Simulation summary

OH-terminated 4H-SiC(0001), one OH per outermost Si atom, ordered monolayer of the aminosilane C16H21NSi (O-H* + R-SiMe2(NMe2) → O-SiMe2R* + HNMe2, R = biphenyl-4-yl)
functional: optB88-vdW on rev-vdW-DF2 geometries
remark: this kind of calculation missed its lab check; on the hexagonally stacked one of this polytype's two terraces; at one density or more, the reference surface relaxed to a lower form
packing density with the lowest energy per molecule among 2.04, 2.44 and 3.05: 2.04 molecules/nm²

clean nickel (111) surface, ordered monolayer of the phosphonic acid C11H25O4P (R-PO(OH)2 → RPO3H* + ½ H2, R = 11-hydroxyundecyl)
functional: BEEF-vdW on rev-vdW-DF2 geometries
remark: this kind of calculation missed its lab check
packing density with the lowest energy per molecule among 3.21, 3.85 and 4.81: 4.81 molecules/nm²